Simulation summary

Crystal, Space group, System, Theory, Remark, Result
Ga₃InAsSb₃, Pmm2, -, r²SCAN, -, volume 28.8 Å³ per atom
VAgK₂S₄, C2/c, "neutral K antisite on the Ag site (K_Ag), 32-atom host supercell, chemical potentials taken from the elemental phases", LDA, doubtful: it includes the strain energy of another functional's geometry, defect formation energy -1.48 eV
Ca₅Sr₄Ba₄, I4/m, "(100) face, thickness t = 7.4 Å", vdW-DF2, doubtful: it includes the strain energy of another functional's geometry, surface energy 0.33 J/m²
Cu4Zn2Sn2TeS5Se2, P1, middle pair, HSE06, -, computed widest gap near the Fermi level 1.045 eV; computed gap between filled and empty levels 1.045 eV; interaction energy of the pair (negative for attraction) 0.011 eV
yttrium oxytungstate (Y₂WO₆), P4₂/mnm, "Sr incorporated on the Y sublattice (Sr_Y), 1 of 8 replaced", MS-PBEl, doubtful: it includes the strain energy of another functional's geometry, substitution energy 4.25 eV
Al₅In, P4/mmm, "Si incorporated on the Al sublattice (Si_Al) (site 1 of 3), 1 of 20 replaced", SevenNet-0 (machine-learned potential), -, substitution energy 0.37 eV
CaMg2Y3, P4/mmm, -, PBEsol, -, density of states within about 0.4 eV of the Fermi level 1.174 states/eV per atom
In₂B₂As₃Sb, Cm, "(010) face, thickness t = 7.4 Å", PBEsol, -, electron affinity 4.36 eV
Ca₃STe₂, P-3m1, "(11-20) face, thickness t = 6.4 Å", PBEsol, -, electron affinity 2.92 eV
AlAg, C2/m, "(100) face, thickness t = 4.1 Å", HSEsol, doubtful, density of states within about 0.2 eV of the Fermi level 0.374 states/eV per atom
NiHfSi₂, P4/nmm, "(100) face, thickness t = 7.3 Å", r²SCAN, -, surface energy 2.00 J/m²
Al₃V₄, I4/mmm, -, PBEsol, -, energy of formation -0.20 eV per atom